| Formula | Symmetry | Theory | Result |
|---|---|---|---|
| Ba2CaIr4Ge4 | Cmcm | DFT-r2SCAN | quadrupole coupling size (Ca) 6.99 MHz; highest NQR line (Ca) 1.50 MHz |
| NaMgCo2F8 | Cmmm, #65 | r²SCAN+U | quadrupole coupling size (Mg) 4.38 MHz; highest NQR line (Mg) 1.31 MHz; field gradient Vzz (Co) 10.5 ×10²¹ V/m²; field gradient's asymmetry (Co) 0.52; quadrupole coupling size (Co) 106 MHz; highest NQR line (Co) 22.1 MHz |
| MnH2Cl6 | C2/c | r²SCAN+U+rVV10 | quadrupole coupling size (H) 0.152 MHz; highest NQR line (H) 0.115 MHz |
| Cs3NaMnCl6 | R-3c | r²SCAN+U+rVV10 | quadrupole coupling size (Na) 1.48 MHz; highest NQR line (Na) 0.740 MHz; field gradient Vzz (Mn) -0.79 ×10²¹ V/m²; field gradient's asymmetry (Mn) 0.00; quadrupole coupling size (Mn) 6.29 MHz; highest NQR line (Mn) 1.89 MHz |
| LaSc6Zr2 | P-6m2, #187 | DFT-r2SCAN | quadrupole coupling size (Zr) 37.8 MHz; highest NQR line (Zr) 11.3 MHz |
| RbK2CrF8 | P2/m, #10 | r²SCAN+U | quadrupole coupling size (K) 1.95 MHz; highest NQR line (K) 1.12 MHz; field gradient Vzz (Cr) -11.6 ×10²¹ V/m²; field gradient's asymmetry (Cr) 0.09; quadrupole coupling size (Cr) 42.0 MHz; highest NQR line (Cr) 21.0 MHz |
| ScMnRu2C | P4/mmm, #123 | DFT-r2SCAN | quadrupole coupling size (Mn) 76.9 MHz; highest NQR line (Mn) 23.1 MHz; field gradient Vzz (Ru) -6.35 ×10²¹ V/m²; field gradient's asymmetry (Ru) 0.39; quadrupole coupling size (Ru) 70.6 MHz; highest NQR line (Ru) 20.6 MHz |
| NiCuAu2 | Cmmm, #65 | DFT-r2SCAN | quadrupole coupling size (Cu) 5.13 MHz; highest NQR line (Cu) 2.69 MHz |